1. NH2 on NH-precovered Mo(321) (14.4 NH/nm²), simulation cell of 1.11 nm² in the surface plane: rev-vdW-DF2 (remark: the search may have missed a lower arrangement of the layer) d(N_ads–Mo_surf), shortest 2.12 Å, N-H bond length of the adsorbed species 1.02 Å